Simulation summary

Zn3O2S (Imm2) was studied in HSE06@PBE, where its calculated smallest direct gap equals 1.630 eV.
Within PBEsol, tetragonal indium aluminum nitride InAlN2 (P-4m2) (using the GaAlN2 cell parameters) is found to have a mean electron mass of 0.23 electron masses.
Within PBEsol+D3(BJ), zinc-blende GaSb (F-43m) is found to have a bulk modulus of 57 GPa. When it is measured, the bulk modulus is 57 GPa (zincblende).
hexagonal Pb-Bi compound PbBi5 (P-62m) was studied in r2SCAN (remark: doubtful), where its density of states within about 0.2 eV of the Fermi level equals 0.519 states/eV per atom.